Simulation summary

crystal & space group & case & functional & remark & result \\
\hline
gaseous PbCl4 & - & name: lead tetrachloride & G0W0@ωB97X-D3(BJ)//ωB97X-D3(BJ) & not checked against measurements & electron binding energy of occupied level 2, numbered downward from the highest with degenerate levels taken together 12.7 eV; electron binding energy of occupied level 3, numbered downward from the highest with degenerate levels taken together 14.1 eV; electron binding energy of occupied level 4, numbered downward from the highest with degenerate levels taken together 18.3 eV; electron binding energy of occupied level 5, numbered downward from the highest with degenerate levels taken together 25.4 eV; electron binding energy of occupied level 6, numbered downward from the highest with degenerate levels taken together 26.3 eV \\
bimolecular oxidative-addition reaction between Co(CH2CHCH2)(CO)2(g) and CH4(g) producing CoH(CH2CHCH2)(CH3)(CO)2(g) & - & - & transition-state theory with Eckart tunneling on r2SCAN-D4//ωB97X-D3(BJ) & the same calculation in ωB97M-V missed its lab check on rates; may be far slower at low pressure & decadic logarithm of the reaction rate constant in cm³ per molecule per second at 100 °C in the high-pressure limit -28.8; decadic logarithm of the reaction rate constant in cm³ per molecule per second at 200 °C in the high-pressure limit -25.5; decadic logarithm of the reaction rate constant in cm³ per molecule per second at 300 °C in the high-pressure limit -23.3; decadic logarithm of the reaction rate constant in cm³ per molecule per second at 400 °C in the high-pressure limit -21.7 \\
alpha-quartz O2Si & P3221, trigonal & substitutional cadmium on the silicon site, defect charge -1, electron spin 1/2, point symmetry ~C1 & HSE & - & summed spin population Σρ(Cd) 0.00 electrons; summed spin population Σρ(O) 1.00 electrons; summed spin population Σρ(Si) 0.00 electrons \\
a-InGaZnO4 & - & In atom (neighbours O at 2.11, 2.13, 2.17 and 2.23 Å; H at 1.79 Å; nearest metal Zn at 3.02 Å; 1.79 Å from the defect) at an O vacancy with one H 2.3 Å away (charge -1; as H on metal; the missing O was bonded to 3 In and 1 Ga; the metals nearest to the vacant site are In at 1.9 Å, In at 1.9 Å, Ga at 2.1 Å, In at 2.6 Å and Ga at 3.6 Å) & r²SCAN & such values missed their lab check, which had only other elements; a learned potential made the glass; it may ionize in a larger cell; metals trap two of the electrons, and in HSE06 such forms are almost never as stable as charge +1 & ¹¹⁵In C_Q 243 MHz; ηQ 0.78 \\
otherwise adsorbate-free Si(001)-(2×1) & - & reaction GeH3* → GeH2* + H* (decomposition of an adsorbed fragment; the group's H moves to a surface Si atom that is three or more bonds from its site) at the two atoms of one dimer (Si-GeH3 and Ge-H), 2.36 nm² slab cell & transition-state theory on rev-vdW-DF2//r2SCAN+rVV10 & r2SCAN+rVV10 missed its lab check on barriers; a bare dimer is flat rather than buckled in some state; a lower path may exist; a spin crossing wasn't calculated; a structure isn't fully relaxed; may be too high, as neighbouring dimers tilt alike at a saddle & common logarithm of the reaction rate constant over the barrier (s⁻¹) at T = 400 °C 7.1; common logarithm of the reaction rate constant over the barrier (s⁻¹) at T = 600 °C 8.4; common logarithm of the reaction rate constant over the barrier (s⁻¹) at T = 800 °C 9.2; common logarithm of the reaction rate constant over the barrier (s⁻¹) at T = 1000 °C 9.7 \\
amorphous Ga-Zn-O with Ga:Zn = 2:1 & - & Ga atom (bonded to 5 O; to 4 O without the defect; 2.43 Å from the defect) at interstitial H (charge -1; as a hydroxyl; nearest metals Ga at 2.4 Å, Zn at 2.7 Å, Ga at 2.8 Å, Ga at 3.0 Å and Ga at 3.0 Å) & r²SCAN & such values missed their lab check; a learned potential made the glass; metals trap two of the electrons & ⁷¹Ga quadrupole coupling constant (C_Q) 15.3 MHz; ηQ 0.71 \\
intermediate of the gas-phase ligand exchange AlH(CH3CH(CH3)O)(CH3) + AlH3 → AlH2(CH3CH(CH3)O) + AlH2(CH3) & - & 2S+1 = 1, both reactant-side and product-side bonds present & ωB97X-D3(BJ) & - & distance between the Al and C atoms that become bonded in the reaction 2.11 Å; Al-C MBO (bond formed on reaction) 0.63 \\
one Ar atom on free-standing monolayer 1H-MoSe2 with one Se vacancy in the upper face & - & - & RPBE-D3(0) on r2SCAN+rVV10 geometries & r2SCAN+rVV10 missed its lab check on the few such cases measured; bonds of the sheet break open; new bonds form within the sheet; partly strain, at r2SCAN+rVV10's lattice constant & permeation transition-state energy relative to the gas phase 8.48 eV; permeation barrier measured from the upper-side physisorbed state 8.62 eV \\